Computed values

## BaC₂O₆Zn (R3̄)
r²SCANh results
calculated band gap: 5.59 eV

## francium copper vanadium sulfide (Fr₂CuVS₄) (Fddd)
r²SCAN+rVV10 results
volume: 29.8 Å³/atom

## NaNiO₆RuY (Pc)
r²SCAN+U results
volume: 11.0 Å³/atom

## As₂HMn₂Rb (I4mm)
DFT-r2SCAN results
formation energy: -0.49 eV/atom

## rubidium barium lutetium fluoride (RbBaLuF₆) (P6̄)
DFT-HSE06 results
formation energy: -3.82 eV/atom

## TlNbSe2 (P-6m2)
DFT-r2SCAN results
density: 8.18 g/cm³
energy above competing phases: -39 meV/atom
cohesive energy: 4.25 eV/atom
states at Fermi level: 0.32 per eV per atom

## SrGd₂Mg₂ intermetallic (I4/mmm)
DFT-PBE results
net magnetic moment: 0.00 μB/atom

## hafnium tantalum boride (HfTaB₄) (P6/mmm)
DFT-PBE results
net magnetic moment: 0.00 μB/atom

## ScHfNi₂ intermetallic (Fm3̄m)
DFT-r2SCAN results
formation energy: -0.43 eV/atom

## LiRhO2 (Fd-3m)
DFT-r2SCAN results
Bader charge of O: -1.11 e

## LiAl(CN2)2 (C2/c)
DFT-r2SCAN results
formation energy: -0.64 eV/atom

## Mo₆Sb₁₁Te₃ (Imm2)
DFT-PBE results
formation energy: -0.09 eV/atom

## Rb2Mg2AsP (P4mm)
r²SCAN+rVV10 results
formation energy: -0.81 eV/atom

## lutetium gold silicide (LuAuSi) (P6₃mc), no spin
DFT-r2SCAN results
shear modulus: 53 GPa
Young's modulus: 136 GPa

## KAlSi3O8 (Pna21)
r²SCAN0 results
calculated band gap: 8.02 eV

## cesium lead fluoride (CsPbF₃) (R3c)
r²SCAN+rVV10 results
calculated band gap: 4.10 eV

## L12 CoNi₃
DFT-PBE results
net magnetic moment: 0.93 μB/atom
measured: CoNi3 (Fm-3m): saturation moment per atom 0.9 μB (extrapolated to 0 K and infinite field, magnetic induction)

## LiO₄RbTe (P2₁/m)
r²SCAN+rVV10 results
shear modulus: 27 GPa
Young's modulus: 70 GPa

## Tc2Al5 (C2/m)
BEEF-vdW results
volume: 14.5 Å³/atom

## ThCo₂Sn intermetallic (Fm3̄m)
DFT-r2SCAN results
formation energy: -0.20 eV/atom

## europium tin iodide (Eu₃SnI₈) (P3̄m1)
the free ion's multiplets results
free f ion's effective moment at 300 K: 7.9 μB

## W₄CuGa₂ intermetallic (I4/mmm)
DFT-r2SCAN results
volume: 15.0 Å³/atom

## Mg₂PRbS (I4mm)
DFT-r2SCAN results
calculated least direct gap: 2.81 eV

## magnesium manganese arsenide (MgMn₂As₂) (P4̄m2)
DFT-r2SCAN results
formation energy: -0.56 eV/atom